Simulation summary

Task: estimate the DFT (r2SCAN) result for Ti3Ni4P4 (Immm).
Answer: ΔE_f -0.97 eV/atom